Relaxed structures from a DFT study of an O vacancy near the interface of SiO2 on Si(001)

They can include metastable forms and reference structures, such as a clean host or a free molecule. Learned potentials proposed many of the starting structures, and made any amorphous part.

A reaction's end (H9NO85Si166), relaxed in HSE06:
261
Lattice="12.1738 0 0 0 12.1738 0 -0.3008 0.1299 29.8115" pbc="T T T"
O 0.962 8.337 0.04
O 5.974 6.095 0.123
Si 9.371 11.265 0.157
O 3.818 1.39 0.251
Si 2.454 8.968 0.423
O 10.432 10.116 0.534
Si 2.269 0.928 0.573
Si 4.482 5.571 0.64
Si 5.298 1.929 0.72
Si 7.462 6.639 0.688
Si 11.726 7.69 0.671
Si 7.128 10.583 0.669
Si 11.908 3.925 0.773
Si 9.563 3.306 0.936
O 9.872 0.336 1.039
Si 2.325 10.992 1.715
Si 3.519 7.356 1.835
Si 6.117 0.094 1.956
Si 1.119 2.446 1.973
Si 12.103 5.884 2.021
Si 7.208 8.604 1.961
Si 10.914 9.443 1.968
Si 4.822 3.756 2.075
Si 8.415 4.994 2.062
Si 9.661 1.415 2.252
Si 0.52 10.432 3.2
Si 4.176 11.575 3.173
Si 2.923 3.161 3.329
Si 1.77 6.662 3.282
Si 5.323 8.026 3.258
Si 6.639 4.307 3.425
Si 10.246 5.578 3.416
Si 9.039 9.108 3.364
Si 7.804 0.708 3.464
Si 11.586 1.8 3.473
Si 3.545 1.242 4.577
Si 1.129 8.567 4.57
Si 10.877 3.698 4.712
Si 2.368 4.936 4.739
Si 5.991 6.2 4.659
Si 4.752 9.819 4.65
Si 8.439 10.98 4.696
Si 12.122 12.129 4.75
Si 7.201 2.507 4.807
Si 9.651 7.362 4.792
Si 1.779 0.635 6.033
Si 5.327 1.858 6.035
Si 11.523 7.996 6.043
Si 2.93 9.178 5.996
Si 6.59 10.389 6.032
Si 9.062 3.097 6.094
Si 0.521 4.33 6.061
Si 4.202 5.551 6.055
Si 7.795 6.757 6.081
Si 10.254 11.582 6.071
Si 5.978 0.046 7.393
Si 9.658 1.257 7.419
Si 1.141 2.48 7.381
Si 4.774 3.7 7.395
Si 8.427 4.924 7.431
Si -0.075 6.158 7.407
Si 3.564 7.373 7.394
Si 7.2 8.583 7.428
Si 10.877 9.783 7.438
Si 2.356 10.994 7.394
Si 7.805 0.669 8.752
Si 11.489 1.888 8.753
Si 2.954 3.106 8.751
Si 6.597 4.291 8.771
Si 10.268 5.548 8.763
Si 1.749 6.747 8.762
Si 5.381 7.963 8.78
Si 9.037 9.176 8.785
Si 0.529 10.428 8.77
Si 4.164 11.606 8.762
Si -0.074 0.091 10.128
Si 3.559 1.281 10.109
Si 7.21 2.484 10.142
Si 10.892 3.718 10.119
Si 2.36 4.918 10.126
Si 5.979 6.113 10.135
Si 9.63 7.335 10.142
Si 1.121 8.578 10.093
Si 4.777 9.796 10.12
Si 8.43 11.031 10.112
Si 2.94 9.175 11.444
Si 1.741 0.715 11.496
Si 5.367 1.884 11.492
Si 9.056 3.119 11.471
Si 0.558 4.295 11.495
Si 4.162 5.515 11.521
Si 7.803 6.704 11.505
Si 11.476 7.961 11.452
Si 6.598 10.431 11.462
Si 10.258 11.667 11.46
Si 5.999 0.073 12.847
Si 9.696 1.332 12.842
Si -0.05 6.137 12.802
Si 3.533 7.373 12.833
Si 7.172 8.579 12.775
Si 10.839 9.805 12.757
Si 2.338 11.013 12.758
Si 1.169 2.514 12.943
Si 4.747 3.679 12.9
Si 8.421 4.88 12.902
Si 8.988 9.223 14.082
Si 0.499 10.413 14.07
Si 4.13 11.603 14.138
Si 7.856 0.752 14.165
Si 10.329 5.527 14.154
Si 1.731 6.752 14.218
Si 5.359 8.009 14.156
Si 11.487 1.93 14.281
Si 6.562 4.242 14.273
Si 2.987 3.088 14.385
Si 9.689 7.413 15.375
Si 8.419 11.064 15.437
Si 5.968 6.188 15.473
Si 1.091 8.627 15.477
Si 4.762 9.816 15.537
Si -0.087 12.174 15.493
Si 3.585 1.133 15.657
Si 7.163 2.406 15.721
Si 10.917 3.793 15.66
Si 2.375 5.016 15.694
Si 7.933 6.614 16.64
Si 6.47 10.924 16.725
Si 11.312 8.386 16.754
Si 2.827 9.411 16.831
Si 10.323 11.334 16.781
Si 1.786 0.173 16.896
Si 5.592 1.022 16.945
Si 8.871 3.584 16.867
Si 4.282 5.62 16.987
Si 0.554 4.49 17.108
O 8.268 5.09 17.122
O 10.774 9.83 17.283
O 2.331 10.865 17.366
H 4.727 4.386 17.702
O 7.838 7.644 17.899
H 10.054 12.16 17.984
O 1.047 3.323 18.123
O 11.596 7.543 18.114
O 3.061 8.436 18.149
O 6.895 10.174 18.138
O 1.286 0.875 18.241
O 9.159 3.082 18.401
Si 4.154 7.329 18.627
Si 11.809 6.043 18.657
Si 7.024 8.703 18.793
O 10.361 5.399 18.991
O 5.53 8.113 18.956
O 3.311 1.992 19.09
Si 4.723 1.225 19.154
Si 1.665 2.22 19.166
Si 9.655 4.075 19.586
O 4.494 11.922 19.829
H 2.885 4.329 19.94
O 0.446 6.172 20.067
O 3.746 6.698 20.105
O 5.674 2.082 20.161
O 7.804 8.835 20.195
O 0.711 1.743 20.442
O 10.749 3.283 20.435
N 2.191 3.724 20.363
O 8.422 4.59 20.47
H 2.218 10.991 20.516
H 1.429 4.323 20.664
O 6.117 5.767 20.785
H 2.381 7.939 20.932
Si 3.528 11.372 21.031
O 8.02 1.496 21.149
O 10.547 0.769 21.224
Si 11.507 2.071 21.169
H 2.615 3.322 21.191
O 8.614 11.146 21.188
Si 4.737 6.366 21.372
Si 6.549 2.03 21.511
Si 7.276 4.918 21.526
Si 0.523 6.909 21.514
O 1.635 8.07 21.522
Si 8.097 9.666 21.546
Si 9.06 0.41 21.731
O 4.218 10.104 21.759
O 11.307 7.574 21.967
O 3.366 0.375 22.144
O 6.665 3.533 22.095
O 5.015 7.686 22.231
O 4.053 5.214 22.277
O 6.731 9.726 22.39
O 0.865 5.697 22.544
O 9.227 8.997 22.457
O 5.858 1.095 22.648
Si 5.225 9.233 22.647
O 11.772 2.629 22.673
O 7.767 5.804 22.788
O 3.873 2.694 23.13
Si 4.326 1.141 23.185
O 9.96 4.542 23.175
Si 10.413 8.186 23.155
O 8.982 0.508 23.346
Si 3.914 4.24 23.564
Si 11.017 3.496 23.804
Si 8.966 5.62 23.856
Si 1.106 5.334 24.096
O 9.76 7.004 24.054
O 2.489 4.539 24.239
O 11.305 9.095 24.163
O 4.966 9.393 24.242
O 11.292 0.233 24.472
Si 9.852 0.941 24.626
O -0.059 4.344 24.634
O 4.218 0.465 24.656
O 10.135 2.526 24.741
O 5.073 4.503 24.658
O 1.691 11.988 24.95
O 1.164 6.686 24.957
O 4.803 7.026 25.189
O 8.435 5.103 25.283
Si 5.428 8.483 25.503
O 7.051 8.488 25.643
Si 0.219 12.13 25.604
Si 3.078 12.266 25.746
Si 11.186 9.331 25.773
Si 4.966 5.577 25.87
O 9.107 0.494 25.963
O 9.596 9.387 26.038
O -0.239 10.7 26.249
Si 1.134 7.352 26.428
O 2.263 8.505 26.501
O 0.32 1.265 26.594
O 11.871 8.093 26.58
Si 8.098 9.262 26.615
O 2.908 1.368 26.735
O 6.306 5.7 26.744
O 3.311 10.985 26.696
Si 7.784 5.055 26.756
O 3.71 5.151 26.767
O 7.507 10.758 26.809
O 4.806 8.958 26.922
O 7.498 3.535 27.204
Si 8.306 12.101 27.22
Si 3.307 9.474 27.262
Si 1.561 1.893 27.476
O 1.407 6.164 27.511
O 1.754 3.515 27.635
O 7.289 1.028 27.801
Si 2.49 4.971 27.8
O 8.738 5.877 27.778
O 8.214 8.481 28.021
Si 7.298 2.514 28.434
O 9.335 11.719 28.402
Si 8.747 7.158 28.804
O 2.979 9.411 28.846
O 1.286 1.192 28.908
H -0.17 4.297 29.175
H 6.05 10.499 29.231
O 5.898 2.605 29.258
O 3.158 5.186 29.263
O 8.556 2.819 29.391
O 10.265 7.425 29.361

A reaction's end (H9NO85Si166), relaxed in HSE06:
261
Lattice="12.1738 0 0 0 12.1738 0 -0.3008 0.1299 29.8115" pbc="T T T"
O 0.957 8.34 0.016
O 5.983 6.07 0.148
Si 9.351 11.283 0.131
O 3.824 1.384 0.24
Si 2.456 8.957 0.399
O 10.416 10.127 0.486
Si 2.269 0.939 0.554
Si 11.709 7.706 0.638
Si 5.299 1.929 0.713
Si 4.488 5.566 0.658
Si 7.462 6.598 0.737
Si 7.116 10.569 0.654
Si 11.901 3.911 0.759
Si 9.559 3.291 0.932
O 9.862 0.321 1.049
Si 2.322 10.987 1.681
Si 3.511 7.35 1.829
Si 6.115 0.083 1.941
Si 10.9 9.457 1.926
Si 1.111 2.434 1.968
Si 12.085 5.885 1.981
Si 7.201 8.591 1.956
Si 4.811 3.738 2.081
Si 8.407 4.951 2.087
Si 9.653 1.405 2.255
Si 4.171 11.556 3.148
Si 5.317 8.008 3.25
Si 0.516 10.418 3.165
Si 2.914 3.136 3.325
Si 1.755 6.641 3.256
Si 9.04 9.094 3.34
Si 6.627 4.269 3.434
Si 10.251 5.553 3.404
Si 7.796 0.685 3.457
Si 11.584 1.777 3.465
Si 1.117 8.544 4.539
Si 3.537 1.21 4.562
Si 5.981 6.173 4.646
Si 4.741 9.799 4.632
Si 10.876 3.672 4.699
Si 2.354 4.915 4.72
Si 8.434 10.953 4.678
Si 12.119 12.098 4.729
Si 7.19 2.47 4.807
Si 9.648 7.341 4.766
Si 1.775 0.592 6.016
Si 5.317 1.814 6.024
Si 0.518 4.292 6.047
Si 4.191 5.516 6.036
Si 11.52 7.961 6.018
Si 2.92 9.141 5.969
Si 6.585 10.351 6.011
Si 10.254 11.542 6.048
Si 9.061 3.059 6.076
Si 7.794 6.721 6.054
Si 9.659 1.213 7.391
Si 1.136 2.435 7.36
Si 4.762 3.658 7.373
Si 8.421 4.886 7.404
Si 12.092 6.12 7.383
Si 3.553 7.336 7.371
Si 7.193 8.539 7.402
Si 10.87 9.739 7.414
Si 2.346 10.946 7.375
Si 5.972 12.174 7.372
Si 7.809 0.614 8.719
Si 11.488 1.831 8.728
Si 2.947 3.052 8.729
Si 6.592 4.243 8.739
Si 10.264 5.496 8.735
Si 1.742 6.699 8.738
Si 0.521 10.371 8.75
Si 4.16 11.549 8.735
Si 5.377 7.91 8.753
Si 9.033 9.116 8.757
Si 3.547 1.217 10.078
Si 7.213 2.428 10.098
Si 10.889 3.662 10.085
Si 2.355 4.866 10.096
Si 5.976 6.058 10.108
Si 9.628 7.275 10.116
Si 1.108 8.519 10.077
Si 4.774 9.738 10.093
Si 8.424 10.969 10.075
Si -0.085 12.202 10.103
Si 5.371 1.814 11.434
Si 9.054 3.055 11.432
Si 11.469 7.882 11.441
Si 2.938 9.108 11.411
Si 6.6 10.365 11.429
Si 10.245 11.587 11.428
Si 1.732 0.637 11.468
Si 0.555 4.23 11.457
Si 4.159 5.455 11.489
Si 7.806 6.636 11.478
Si 7.182 8.514 12.742
Si 10.82 9.727 12.737
Si 2.321 10.928 12.735
Si 9.67 1.251 12.791
Si 4.761 3.601 12.837
Si -0.05 6.05 12.788
Si 3.528 7.313 12.802
Si 5.986 12.183 12.801
Si 1.155 2.439 12.893
Si 8.437 4.811 12.872
Si 7.822 0.699 14.126
Si 5.367 7.948 14.111
Si 8.979 9.146 14.081
Si 0.492 10.285 14.05
Si 4.127 11.518 14.095
Si 11.464 1.834 14.21
Si 6.566 4.173 14.219
Si 10.346 5.407 14.153
Si 1.749 6.646 14.192
Si 3.006 2.985 14.3
Si 5.994 6.126 15.408
Si 9.716 7.319 15.352
Si 8.374 11.018 15.402
Si -0.11 12.082 15.41
Si 1.065 8.489 15.478
Si 4.771 9.747 15.501
Si 3.568 1.05 15.601
Si 10.936 3.639 15.639
Si 2.46 4.883 15.608
Si 7.119 2.346 15.692
H -0.091 5.848 16.543
Si 7.947 6.535 16.588
Si 6.432 10.905 16.722
Si 10.291 11.309 16.71
Si 8.858 3.492 16.821
Si 11.268 8.329 16.775
Si 2.834 9.286 16.759
Si 1.775 12.198 16.788
Si 4.349 5.511 16.932
Si 5.514 1.02 16.964
Si 0.603 4.514 16.963
O 8.262 5.007 17.078
O 10.738 9.809 17.201
O 2.322 10.737 17.297
H 4.834 4.288 17.637
O 7.85 7.583 17.84
H 10.053 12.151 17.911
O 0.914 3.259 18.061
O 3.078 8.288 18.068
O 6.891 10.13 18.109
O 1.293 0.683 18.195
H 1.551 6.497 18.189
O 11.419 7.67 18.269
O 9.106 3.009 18.379
N 1.021 5.696 18.527
Si 4.221 7.232 18.568
O 10.495 5.204 18.679
Si 7.055 8.653 18.739
O 5.562 8.059 18.918
Si 1.537 2.077 18.951
Si 11.605 6.299 19.044
Si 4.563 1.368 19.164
O 3.157 2.233 19.153
H 1.57 5.232 19.242
Si 9.657 4.059 19.481
O 4.258 12.057 19.777
O 3.784 6.62 20.05
O 7.871 8.803 20.118
O 5.591 2.128 20.171
O 8.496 4.749 20.35
O 0.768 1.978 20.384
O 10.702 3.338 20.435
O 11.62 6.452 20.625
H 2.407 7.438 20.707
H 2.167 10.928 20.677
O 6.154 5.769 20.777
O 7.984 1.403 21.05
O 10.593 0.828 21.123
Si 11.524 2.16 21.135
O 1.664 7.868 21.149
O 8.738 11.105 21.13
Si 3.489 11.405 21.069
Si 4.764 6.348 21.35
Si 6.557 2.028 21.466
Si 7.365 4.954 21.469
Si 8.192 9.627 21.466
Si 9.113 0.406 21.64
O 4.358 10.191 21.69
Si 0.448 7.024 21.758
O 6.823 3.528 22.009
O 5.011 7.717 22.149
O 3.358 0.382 22.206
O 4.071 5.225 22.275
O 9.34 8.908 22.317
O 6.837 9.673 22.328
O 5.864 1.131 22.636
O 0.899 5.728 22.611
O 11.776 8.029 22.639
Si 5.304 9.25 22.576
O 11.765 2.654 22.656
O 7.845 5.837 22.739
Si 4.339 1.166 23.212
O 3.902 2.714 23.185
O 10.037 4.634 23.215
O 9.051 0.521 23.255
Si 10.411 8.378 23.378
Si 3.923 4.263 23.57
Si 11.031 3.513 23.814
Si 9 5.691 23.864
O 9.753 7.095 24.121
Si 1.12 5.332 24.158
O 5.058 9.429 24.173
O 2.523 4.581 24.285
O 10.907 9.472 24.446
O 11.304 0.265 24.523
Si 9.845 0.944 24.59
O 4.225 0.482 24.683
O 10.1 2.537 24.701
O -0.018 4.296 24.67
O 5.089 4.551 24.658
O 1.117 6.682 25.026
O 1.677 12.004 25.036
O 4.852 7.084 25.128
O 8.42 5.151 25.264
Si 5.477 8.535 25.461
O 7.098 8.55 25.675
Si 0.21 12.215 25.687
Si 3.087 0.136 25.785
Si 4.976 5.646 25.847
O 9.033 0.458 25.881
Si 11.106 9.5 26.048
Si 1.14 7.426 26.457
O 2.288 8.565 26.452
O 9.585 9.434 26.549
O 11.897 10.862 26.468
O 0.324 1.406 26.589
O -0.268 8.21 26.628
O 2.92 1.434 26.746
Si 7.778 5.125 26.743
O 6.303 5.773 26.738
O 3.708 5.276 26.754
Si 8.006 9.3 26.8
O 3.339 11.043 26.75
O 4.826 9.007 26.869
O 7.413 10.804 26.894
O 7.493 3.616 27.22
Si 3.332 9.508 27.247
Si 8.26 12.149 27.198
Si 1.577 1.987 27.475
O 1.773 3.605 27.618
O 1.428 6.266 27.571
O 7.259 1.108 27.733
O 8.738 5.959 27.747
Si 2.508 5.057 27.802
O 7.952 8.473 28.185
Si 7.287 2.565 28.421
O 9.298 11.813 28.389
Si 8.694 7.174 28.848
O 2.999 9.38 28.827
O 1.29 1.266 28.896
H -0.181 4.258 29.156
H 6.012 10.493 29.234
O 5.895 2.635 29.261
O 3.182 5.199 29.265
O 10.231 7.487 29.328
O 8.554 2.817 29.381
